We ran HSE06 on r²SCAN geometries on an In atom (bonded to 7 O at 2.17 to 2.42 Å) in amorphous oxide of In and Ga in the atomic ratio 2:1 (quenched, defect-free, sample ID 2) (remark: such values missed their lab check, which had only other elements; a learned potential made the glass) and found that its quadrupole coupling C_Q of ¹¹⁵In is -194 MHz.

We ran HSE06 on r²SCAN geometries on an In atom (bonded to 6 O; 2.65 Å from the defect) at interstitial H (charge +1; as a hydroxyl; nearest metals In at 2.4 Å, In at 2.7 Å, Zn at 2.8 Å, Ga at 2.8 Å and In at 2.9 Å) in InGaZnO4 in the amorphous state (remark: such values missed their lab check, which had only other elements; a learned potential made the glass) and found that its quadrupole coupling C_Q of ¹¹⁵In is 159 MHz.